Task: estimate the SCAN result for Ag2CaGe2 (I4/mmm, No. 139) (+1.5% biaxial strain in the (001) plane).
Answer: calculated band gap 0.00 eV

As measured, AlTi3 (P63/mmc) has a band gap of 0 eV (metallic, no gap).
Q: What does r²SCAN+D3(BJ)-ATM give for D019 AlTi3?
A: The calculated band gap is 0.00 eV.

Task: estimate the HSE result for ReTa2 (I4/mmm, No. 139).
Answer: calculated band gap 0.00 eV

Q: What does HSE give for SnPb2SrTe3S (Pm, No. 6) (+2% uniaxial strain along [100], other dimensions held)?
A: The calculated band gap is 1.18 eV.

Task: estimate the PBEsol+DMFT result for Fe2Ca3O5F2 (I4/mmm, No. 139).
Answer: calculated band gap 2.08 eV

Q: What does DSH give for YBi2S4Cl (C2/m, No. 12)?
A: The calculated band gap is 2.62 eV.

Task: estimate the HSE result for InScTe2 (P-3m1, No. 164).
Answer: calculated band gap 0.00 eV

Task: estimate the HSEsol result for In2MgTe4 (I422, No. 97) (at 4 GPa).
Answer: calculated band gap 0.00 eV